Simulation summary

## HfSiO$_{4}$ (I4$_{1}$/amd, No. 141), La$_{\mathrm{Hf}}$ defect, charge +1, spin 1, about C1 symmetry, nucleus: O with 1 Si at 1.65 Å and 1 Hf at 2.09 Å, with the most spin, mean of 2 alike
HSE06 results
remark: the defect's images may have set the spin's place
net p spin on the atom (in its PAW sphere): 0.480 electrons